Calculated properties

minium (Pb₃O₄) by r2SCAN → highest phonon frequency 561 cm-1, mean phonon frequency 250 cm-1, Debye temperature of the mean phonon frequency 479 K, widest phonon gap 10 cm-1, zero point energy 46.4 meV/atom, isochoric specific heat at 298 K 0.218 J/(g K)
Bi₂Si₂O₇ (C2/m, no. 12) by r2SCAN → strongest Raman line 161 cm-1, strongest Raman line percent of area 28, strongest Raman line efficiency 150 ×10⁻⁹ per cm per sr, total Raman efficiency 520 ×10⁻⁹ per cm per sr, mean electronic permittivity 3.97
Ca₂SnO₄ (Pbam, no. 55) by r2SCAN → rms displacement at 298 K (Ca, a) 0.068 Å, rms displacement at 298 K (Ca, b) 0.083 Å, rms displacement at 298 K (Ca, c) 0.068 Å, rms displacement at 298 K (Sn, a) 0.061 Å, rms displacement at 298 K (Sn, b) 0.058 Å, rms displacement at 298 K (Sn, c) 0.055 Å
CaSnS₃ (R3̄, no. 148) by HSE06 → electronic permittivity 5.77, refractive index 2.40, birefringence 0.146, reflectance below the gap 0.170, electronic polarisability 17.6 Å³ per formula unit